Within DD-r2SCANH with spin-orbit coupling, HgCd7Te8 (space group F-43m) is found to have a theoretical band gap of 1.2 eV.
Within r²SCAN, MnPd5 (space group P-62m, No. 189) is found to have a crystallographic density Dx of 10.86 g cm⁻³, an energy relative to competing phases of 30 meV per atom, a cohesive energy per atom of 4.19 eV atom⁻¹ and an electronic density of states at the Fermi level N(EF) of 0.76 per eV per atom.